formula	symmetry	method	remark	E_form [eV atom⁻¹]
trigonal CdV₂O₆ (cadmium metavanadate)	P3̄1m	r²SCAN	-	-2.26
Cr2B	I4/mcm	PBEsol	-	-0.42
rhombohedral In₄BAs₄Sb	R3m	r²SCAN	-	-0.03
tetragonal Hf₂IrRhCo₂Ga₂	P4̄m2	LDA	doubtful: it includes the strain energy of another functional's geometry	-0.67
TaNb2W3Al2	C2	r²SCAN+rVV10	doubtful: it includes the strain energy of another functional's geometry	-0.14
Ta4V6PbSi	P-3m1	PET-OMat-S (machine-learned potential)	-	-0.08
tetragonal Al₇PSb₆	I4̄m2	N12	-	-0.05
rhombohedral ScZr₂Rh₄Zn	R3̄m	r²SCAN	-	-0.90
hexagonal MgIn₂P₂	P6₃/mmc	AM05	-	-0.26
MgNbNi2	Fm-3m	AM05	-	-0.11
Y3GeN	Pm-3m	LDA	doubtful: it includes the strain energy of another functional's geometry	-1.22
Ba2CoCuN	P4/mmm	LAK	doubtful: it includes the strain energy of another functional's geometry	-0.15